An O atom (bonded to 1 In, 1 Ga and 1 Zn; to 2 Ga and 1 Zn without the defect; 3.03 Å from the defect) at an O vacancy (charge 0; the missing O was bonded to 1 In, 1 Ga and 1 Zn; nearest metals In at 1.7 Å, Zn at 2.0 Å, Ga at 2.1 Å, Zn at 2.8 Å and Ga at 3.1 Å) in amorphous InGaZnO4 (cooled at 3 K/ps) was studied in LAK on r²SCAN geometries (remark: such values missed their lab check; a learned potential made the glass; it may ionize in a larger cell), where its quadrupole coupling C_Q of ¹⁷O equals 5.27 MHz.